Within transition-state theory on HSE06-D3(BJ)//r2SCAN+rVV10, the reaction BH3(g) → BH2* + H* (dissociative adsorption) at facing atoms of two dimer rows (bare Si and bare Si) on clean Si(001)-2×1 (2.36 nm² cell) (remark: r2SCAN+rVV10 missed its lab check on barriers; the path was followed in a higher electronic state) is found to have a log10(k/s⁻¹) from the adsorbed state at 400 °C of 7.1, a log10(k/s⁻¹) from the adsorbed state at 600 °C of 8.2, a log10(k/s⁻¹) from the adsorbed state at 800 °C of 8.9 and a log10(k/s⁻¹) from the adsorbed state at 1000 °C of 9.4.
Within transition-state theory on RPBE//r2SCAN+rVV10, the reaction SiCl3* → SiCl2* + Cl* (decomposition of an adsorbed fragment; the group's Cl moves to a surface Ge atom that is two bonds from its site, and its Si atom bonds to a surface Ge atom that is two bonds from its site) at the two atoms of one dimer (Ge-SiCl3 and Ge-Cl) on Si(001) 2×1 surface with the first layer replaced by Ge, without co-adsorbates (surface cell area 2.36 nm²) (remark: r2SCAN+rVV10 missed its lab check on barriers; a state with two lone dangling bonds may have a lower, spin-polarized form) is found to have a log10 k (k in s⁻¹) at 400 °C of 3.7, a log10 k (k in s⁻¹) at 600 °C of 5.9, a log10 k (k in s⁻¹) at 800 °C of 7.2 and a log10 k (k in s⁻¹) at 1000 °C of 8.2.
The etch step (*O)3ZrF + HCl(g) → (*O)2ZrClF···*OH (HCl adding across the Zr-O back bond; Zr in place of the reacting Si atom) on α-cristobalite SiO₂(101) at a single-silanol coverage of 4.9 groups/nm² (1.63 nm² supercell) was studied in transition-state theory on r2SCAN+rVV10 (remark: this method missed its lab check on barriers; a lower adsorbed state, with the proton already passed, may exist), where its log10(k/s⁻¹) for barrier crossing from the adsorbed state at 25 °C equals 9.1, its log10(k/s⁻¹) for barrier crossing from the adsorbed state at 250 °C equals 10.3 and its log10(k/s⁻¹) for barrier crossing from the adsorbed state at 600 °C equals 11.0.